decomposition of surface-bound CHCO to surface-bound CHC and oxygen adatom on Ir(111)
functional: harmonic transition-state theory on rev-vdW-DF2
remark: this method missed its lab check on barriers
log₁₀ of the forward rate constant kf (s⁻¹) at 200 °C: -8.1
log₁₀ of the forward rate constant kf (s⁻¹) at 300 °C: -4.5
log₁₀ of the forward rate constant kf (s⁻¹) at 400 °C: -1.9
log10 of the site-normalized backward rate constant in s⁻¹ at unit coverages, 300 °C: 1.3

O₂_i molecule in a-In-Ga-Zn-O at an In:Ga:Zn atomic ratio of 2:1:1, at a site beside a void where it rests at charge 0 as a triplet O2 molecule, with O bonded to Zn at 2.43 Å, and O bonded to no metal
functional: r2SCAN meta-GGA
remark: a learned potential made the glass; not checked against measurements, and a related check on crystals missed; one site in one model; in a larger cell the conduction band may take its electrons
transition level ε(0/-) measured down from the CBM: -0.09 eV
transition level ε(-/2-) measured down from the CBM: 0.77 eV

Si2N2O (Cmc21), vacancy of O next to a vacancy of Si, charge -3, spin 1/2, about C1 symmetry, nucleus: N with 3 Si at 1.72 to 1.75 Å, 1.75 Å from the atom with the most spin
functional: HSE06 hybrid DFT
PAW-sphere p spin population of the atom: 0.037 electrons

the gas-phase reaction Al(C2H5)F2 → Al(C2H5)F + F
functional: PBE0-D3(BJ)
remark: not checked against measurements
ΔH_rxn at 298 K: 631.4 kJ mol⁻¹
ΔrS at 298 K, 1 bar: 138 J/(mol K)

Si–O bond scission by OH⁻(aq) in the As-doped oxide cluster model Si(OH)₃-OAs(OH)₂, 3 further explicit waters, etchant at 1 mol/L, associative path
functional: ωB97M-V/SMD//B3LYP-D4
remark: this method missed its lab check
ΔG of the reactant complex vs. separated reactants (25 °C): -15.2 kJ mol⁻¹
first transition-state free energy with respect to infinitely separated reactants (silicon–oxygen bond formation and hydrogen transfer, 25 °C): 25.6 kJ mol⁻¹
Gibbs free energy change for forming the intermediate adduct from the separated reactants at 25 °C: 6.5 kJ mol⁻¹
free energy of the second transition state (Si–O bond breaking) relative to the isolated reactants at 25 °C: 17.6 kJ mol⁻¹
Gibbs free energy change from the separated reactants to the product complex at 25 °C: -10.1 kJ mol⁻¹

the aqueous equilibrium [Ru(C2H7NO)(H2O)4]³⁺ ⇌ [Ru(C2H6NO)(H2O)4]²⁺ + H⁺, ligand, in any protonation state: ethanolamine
functional: ωB97M-V/SMD//B3LYP-D4 with no outer waters and a literature proton hydration energy
remark: this method missed its lab check; the method's mean absolute error on like measurements is 4.1 log units
acidity constant pK_a at 25 °C: -6.9
standard reaction Gibbs energy at 25 °C: -39.2 kJ mol⁻¹

Mo(CH₂CHCHCH)* on Mo(110)
functional: rev-vdW-DF2
shortest Mo-Mo bond length at the adsorbate/surface interface: 2.40 Å
nearest surface Mo distance from adsorbate C: 2.19 Å
max. C-C bond length (adsorbate): 1.50 Å
intra-adsorbate Mo–C bond length: 2.61 Å

O-adatom-covered hexagonal MoSi₂(101̄1) (Si-terminated), 1.07 nm² cell
functional: rev-vdW-DF2
remark: the surface itself rearranges; at best metastable in rev-vdW-DF2
WF at 20.6 per nm²: 5.83 eV
mean Bader partial charge summed over each adsorbate, at 20.6 adsorbates per square nanometer: -1.52 e

a-InGaZnO (In:Ga:Zn = 1:2:1), In atom (neighbours O at 2.05, 2.07, 2.21 and 2.46 Å; nearest metal Ga at 3.00 Å; 3.46 Å from the defect) with the most spin in its sphere at an O vacancy holding one H (charge 0; as H on metal; the missing O was bonded to 1 In and 2 Ga; nearest metals Ga at 1.9 Å, Ga at 1.9 Å, Zn at 3.0 Å, Ga at 3.1 Å and Ga at 3.2 Å)
functional: r2SCAN meta-GGA
remark: not checked against measurements; a learned potential made the glass; this method's Ga and In couplings were 30 to 70% too small in two measured radicals; the isotropic part lacks core polarization; this form is never the stable one in HSE06
¹¹⁵In hyperfine tensor average (Axx + Ayy + Azz)/3: 5231 MHz
¹¹⁵In hyperfine coupling tensor principal component (smallest in magnitude): 5147 MHz
¹¹⁵In HFCC (intermediate-magnitude principal component): 5153 MHz
largest-magnitude eigenvalue of the In-115 hyperfine matrix: 5394 MHz

NH₃_ad + Cl_ad → NH₂_ad + HCl_ad on TaN(101̄1) (ε phase, N-terminated)
functional: harmonic transition-state theory on RPBE//rev-vdW-DF2
remark: freeing the products takes more than this barrier; only an estimate, as no saddle converged; a reactant or product has no intact minimum
common logarithm of the rate constant of the forward reaction in s⁻¹ per site, at 200 °C and unit coverages: -5.3
common logarithm of the rate constant of the forward reaction in s⁻¹ per site, at 300 °C and unit coverages: -2.0
common logarithm of the rate constant of the forward reaction in s⁻¹ per site, at 400 °C and unit coverages: 0.4

clean C54-TiSi₂(001), reaction Hf(NMe2)4 → C8H23HfN4* + H* (by C-H scission; Hf(NMe2)4 = tetrakis(dimethylamido)hafnium) at a full inhibitor layer of acetic acid (bound by AcOH → C2H3O2* + H*; 3.2 per nm²), less one molecule per cell,, 1.57 nm² cell, gas at 10 Pa
functional: transition-state theory on rev-vdW-DF2//r²SCAN+rVV10
remark: not checked against measurements; the slab has a lower form; with estimated vibrations
activation energy for reaction out of the adsorbed state from the Arrhenius equation at 250 °C: 1.08 eV
decadic logarithm of the rate coefficient in s⁻¹ for reaction out of the adsorbed state at 250 °C: 2.7
decadic logarithm of the reverse reaction rate constant, k in s⁻¹, at 250 °C: 10.5
log10 of the reactive sticking coefficient at 250 °C: -7.6

melt-quenched amorphous InGaZnO₄ (quench rate 270 K/ps), Zn atom (bonded to 4 O; 3.24 Å from the defect) at interstitial H (charge -1; as a hydroxyl; nearest metals Zn at 2.4 Å, Zn at 2.5 Å, Ga at 2.5 Å, Zn at 2.9 Å and Zn at 3.1 Å)
functional: LAK on r²SCAN geometries
remark: such values missed their lab check; a learned potential made the glass; metals trap two of the electrons, and in HSE06 such forms are almost never as stable as charge +1
C_Q (e²qQ/h) of ⁶⁷Zn: 18.1 MHz

a-InGaZnO (In:Ga:Zn = 1:3:2), O atom (bonded to 1 In, 1 Ga and 2 Zn; 3.36 Å from the defect) at an O vacancy holding one H (charge -1; as H on metal; the missing O was bonded to 1 In and 2 Ga; nearest metals Ga at 1.8 Å, Ga at 2.0 Å, Ga at 2.8 Å, In at 3.0 Å and Zn at 3.3 Å)
functional: HSE06 on r²SCAN geometries
remark: such values missed their lab check; a learned potential made the glass; metals trap two of the electrons, and in HSE06 such forms are almost never as stable as charge +1; includes a lasting rearrangement of the glass
¹⁷O QCC (C_Q): -2.31 MHz

F atom loss from gaseous GaF₂(NH₂) to form GaF(NH₂)
functional: r²SCAN-D4//ωB97X-D3(BJ)
remark: not checked against measurements
dissociation energy at 0 K: 5.31 eV

isolated neutral Ar–Cs diatomic system, lowest electronic state found, relative to the separate atoms
functional: scalar-relativistic ωB97M-V
remark: not checked against measurements
V(r = 0.25 Å): 10146.5 eV
V(r = 0.3 Å): 6654.9 eV
V(r = 0.35 Å): 4489.5 eV
V(r = 0.4 Å): 3158.1 eV
V(r = 0.45 Å): 2304.8 eV
V(r = 0.5 Å): 1732.3 eV

amorphous Ga-Zn-O with Ga:Zn = 5:1, O atom (bonded to 2 Ga and 1 Zn; 2.14 Å from the defect) at interstitial H (charge -1; as a hydroxyl; nearest metals Ga at 2.5 Å, Ga at 2.6 Å, Ga at 2.6 Å, Ga at 2.7 Å and Ga at 2.8 Å)
functional: LAK on r²SCAN geometries
remark: such values missed their lab check; a learned potential made the glass; metals trap two of the electrons, and in HSE06 such forms are almost never as stable as charge +1
¹⁷O QCC (C_Q): 3.62 MHz